Calculated properties

## tetragonal Si4C3Ge (space group I-42m, tetragonal), -0.8% uniaxial strain along [001]
HSE06 results
calculated minimum direct band gap: 0.827 eV